* the reaction W(CO)* → W* + CO* on Si-terminated tetragonal WSi2(112): optB88-vdW//rev-vdW-DF2 (remark: this method puts whole depositions too far uphill) reaction energy (each species adsorbed separately) 1.31 eV
* polar Pca2₁ HfO₂ with cation-site fractions of 6.25% La and 6.25% Nb, single-domain (001) epitaxial film at +2% in-plane biaxial strain, single Hf₂₈La₂Nb₂O₆₄ SQS, 1 ∥ long axis, 3 ∥ polarization defined relative to the fluorite phase: r²SCAN (remark: not checked against measurements) piezoelectric constant e33 -2.65 C/m², piezoelectric constant e31 -4.99 C/m², piezoelectric constant e32 -2.56 C/m², piezoelectric constant e15 -0.87 C/m², piezoelectric constant e24 0.19 C/m²
* GaAl₇N₈ (Cm), Feᵢ defect, chemically ordered alloy, growth conditions giving the lowest formation energy, Δμ(Fe) = -0.09 eV with respect to elemental Fe: r2SCAN with HSE06 band edges (remark: a lower state may be missing; an unsure finite-size correction; not checked against measurements) formation energy with Fermi level at valence band top (charge +3) 0.43 eV, formation energy with Fermi level at valence band top (charge -3) 22.97 eV
* Pd₇P₃ (R3̄), r2SCAN-relaxed structure: PBEsol + Boltzmann transport with a constant relaxation time (remark: the same calculation in r2SCAN missed its lab check on Hall coefficients for a constant mean free path; the mean Hall coefficient's sign depends on the scattering that is assumed) ordinary weak-field Hall coefficient at 295 K (negative if electron-like) (field along a) -4.78 ×10⁻¹⁰ m³/C, ordinary weak-field Hall coefficient at 295 K (negative if electron-like) (field along c) -2.14 ×10⁻¹⁰ m³/C, ordinary weak-field Hall coefficient at 295 K (negative if electron-like) (averaged over directions) -3.90 ×10⁻¹⁰ m³/C
* amorphous-state HfF₄, top Hf atom (originally bonded to 6 F) carrying 2 NMe2 (the surface has 2 F fewer), 1.39 nm² surface cell: r2SCAN+rVV10 (remark: one site of one small amorphous model) Bader charge of the Hf atom 2.62 e, total Bader charge of the ligands -0.95 e, outward displacement of the Hf atom 0.14 Å, length of the Hf atom's shortest bond to the surface 2.11 Å, number of the Hf atom's remaining bonds to the surface 4
* single Cu adatom at an A-type step on Cu(111) with 50% Sb in the edge row, at every other site: transition-state theory on r2SCAN+rVV10 (remark: this method missed its lab check on barriers; the adatom is metastable, as it's lower once it enters or rearranges the surface; the added element's arrangement is assumed) rate per path of hopping along the step's foot (25 °C) 2.9e+08 s⁻¹, rate per path of hopping along the step's foot (100 °C) 1.9e+09 s⁻¹, rate per path of hopping along the step's foot (250 °C) 1.6e+10 s⁻¹, rate per path of hopping along the step's foot (400 °C) 5.2e+10 s⁻¹
* gaseous PF5⁻, doublet, anion of: phosphorus pentafluoride: ωB97X-D3(BJ) Hirshfeld charge on the P atom 0.25 e, least positive Hirshfeld charge on one F atom -0.26 e, most positive Hirshfeld charge on one F atom -0.21 e, Hirshfeld spin population on the P atom 0.61, lowest Hirshfeld spin population on one F atom 0.00, highest Hirshfeld spin population on one F atom 0.10
* alpha-quartz silicon dioxide (P3₂21), Ga(Si)-N(O) associate, charge 0, spin 1, about C1 symmetry, nucleus: O with 2 Si at 1.59 to 1.62 Å, 2.67 Å from the atom with the most spin: PBEsol on HSE06 geometries isotropic ¹⁷O hyperfine coupling a 0.31 MHz, axial ¹⁷O hyperfine coupling b (A∥ = a + 2b) -3.93 MHz, quadrupole coupling eQVzz/h of ¹⁷O -4.87 MHz, net spin on the atom (in its Voronoi cell) 0.053 electrons
* In (indium) (I4/mmm), body-centred tetragonal structure, in tension along [001], other stresses relaxed: r²SCAN (remark: in r2SCAN the structure is unstable, or nearly so, even before it's strained) strain energy (at 45% tensile strain) 201.5 meV/atom, strain energy (at 47.5% tensile strain) 217.3 meV/atom, strain energy (at 50% tensile strain) 233.0 meV/atom
* isolated Nb⁰–Te⁰ atom pair, collision treated classically, repulsive wall only, lowest state found, as a function of relative translational energy: scalar-relativistic CCSD(T) (remark: not checked against measurements) momentum-transfer cross section (at 100 eV) 5.60 Å², momentum-transfer cross section (at 300 eV) 3.49 Å², momentum-transfer cross section (at 1000 eV) 1.90 Å², momentum-transfer cross section (at 3000 eV) 1.03 Å²
* Nb₂PdS₆ (C2/m), r²SCAN geometry, b < c < a setting: r2SCAN + Boltzmann transport with a constant mean free path (remark: not checked against measurements; without dispersion, so weakly bound layers or chains may lie too far apart; it has a gap, or nearly one, in some functional, so may be no metal) transverse orbital magnetoresistance Δρ/ρ (averaged over three axes, with field times mean free path at 100 T nm) 2.4 %, transverse orbital magnetoresistance Δρ/ρ (averaged over three axes, with field times mean free path at 1000 T nm) 56 %, longitudinal orbital magnetoresistance Δρ/ρ (averaged over three axes, with field times mean free path at 100 T nm) 2.9 %, longitudinal orbital magnetoresistance Δρ/ρ (averaged over three axes, with field times mean free path at 1000 T nm) 50 %
* baddeleyite-type hafnia, vanadium at the Hf position, total spin moment of 1 μB in the 0 charge state and 2 μB in the -1 charge state: DD-r2SCAN (remark: such values missed their lab check) emission width at 0 K (electron capture at charge 0) 0.62 eV
* amorphous InGaZnO4 (cooled at 270 K/ps), In atom (bonded to 5 O; to 4 O without the defect; 2.67 Å from the defect) at interstitial H (charge +1; as a hydroxyl; nearest metals Zn at 2.6 Å, In at 2.6 Å, In at 2.7 Å, Ga at 3.4 Å and Ga at 3.4 Å): LAK on r2SCAN geometries (remark: such values missed their lab check, which had only other elements; a learned potential made the glass) quadrupole coupling C_Q of ¹¹⁵In -299 MHz
* glassy Ga₂O₃, O atom (bonded to 3 Ga; 3.10 Å from the defect) at an O vacancy (charge +2; the missing O was bonded to 4 Ga; nearest metals Ga at 1.9 Å, Ga at 2.1 Å, Ga at 2.4 Å, Ga at 2.6 Å and Ga at 3.1 Å): LAK on r2SCAN geometries (remark: such values missed their lab check; a learned potential made the glass) quadrupole coupling C_Q of ¹⁷O 4.99 MHz
* dissociation of adsorbed Al(CH₃)₂ClF into Al(CH₃)₂F* and Cl* on Al-terminated Al₃Ti(110): optB88-vdW//rev-vdW-DF2 (remark: the same calculation in rev-vdW-DF2 missed its lab check) activation barrier from the adsorbed reactant 0.51 eV
* single Ca atom on a pristine 2D GaSe sheet, one monolayer thick and freestanding: rev-vdW-DF2 on r2SCAN+rVV10 geometries (remark: not checked against measurements) barrier to pass through the sheet from where it lands 1.54 eV
* hydrogen-terminated Si(001)-2×1 surface, reaction SnH4(g) + H* → SnH3* + H2(g) (exchange with a surface group; the two bonds swap partners) at a surface Ge atom next to Si, 2.36 nm² surface cell: ωB97M-V//r2SCAN+rVV10 with a CCSD(T) cluster correction (remark: not checked against measurements) adsorption energy before reaction (negative if bound) -0.30 eV, reaction energy (from the separated reactants to the separated products) -0.68 eV, reaction energy (from the separated reactants to the adsorbed products, before desorption) -0.76 eV, desorption energy of the gaseous product 0.07 eV
* hydroxylated m-ZrO₂(1̄11) with 4.5 bridging OH/nm², reaction O-H* + Ru(EtCp)2 → O-Ru(EtCp)* + EtCpH (Ru(EtCp)2 = bis(ethylcyclopentadienyl)ruthenium) at a full inhibitor layer of butanal (bound by butanal + H* → C4H9O*; 3.0 per nm²), 1.33 nm² slab cell, gas phase at 10 Pa: transition-state theory on optB88-vdW//r2SCAN+rVV10 (remark: not checked against measurements; from a constrained structure, not a true saddle; the final products' energy is unknown; with estimated vibrations) log10 of the net rate per site in s⁻¹, ignoring competing reactions (150 °C) -35.2, log10 of the net rate per site in s⁻¹, ignoring competing reactions (250 °C) -28.8, log10 of the net rate per site in s⁻¹, ignoring competing reactions (350 °C) -24.5
* gaseous C6H5Br⁺, doublet, cation of: bromobenzene: ωB97X-D3(BJ) zero-point energy 2.468 eV
* pristine NiAl(110), C atom (bonded to H, 2 C and Co; one of 5 alike) of intact adsorbed CoCp(CO)2, adsorbed at a surface density of 1.08 × 10¹⁴ per cm²: RPBE ΔSCF on r2SCAN+rVV10 geometries (remark: not checked against measurements) core-level C 1s binding-energy shift (relative to C bonded to H, 2 C and Co in gaseous CoCp(CO)2, after adding the adsorbate-free surface's work function) -1.80 eV
* bare Rh(111), O atom (in CO; bonded to C; one of 2 alike) of reacted dicobalt hexacarbonyl tert-butylacetylene (split into C10H10Co2O4 (on Rh) and 2 × CO (on Rh)), coverage 1.01 per nm²: RPBE ΔSCF on r2SCAN+rVV10 geometries (remark: its lab check passed, but had no case like this; other products may be lower) core-level O 1s binding energy (from the Fermi level, calibrated to one measured line) 530.31 eV
* MoOCl₄ on clean Co(0001), molecular adsorbate, areal density 1.19 nm⁻²: r2SCAN+rVV10 (remark: this method missed its lab check; at best metastable, as a reacted form is lower in r2SCAN+rVV10) adsorption energy (negative if bound) -4.33 eV
* the gas-phase reaction Zr(iBu)(NMe2)3 → Zr(NMe2)3 + iBu: a collision-limit estimate on CCSD(T)//PBE0-D3(BJ) (remark: not checked against measurements) log10 of an upper bound on the high-pressure rate constant in s⁻¹ (200 °C) -12.5, log10 of an upper bound on the high-pressure rate constant in s⁻¹ (300 °C) -6.8, log10 of an upper bound on the high-pressure rate constant in s⁻¹ (400 °C) -2.7
* gaseous ZnCl(acac), name: (acetylacetonato)chlorozinc: ωB97X-D3(BJ) Zn-Cl distance 2.121 Å, Zn-O distance (center to ligand) 1.924 Å, Cl-Zn-O angle 132 degrees, O-Zn-O angle 97 degrees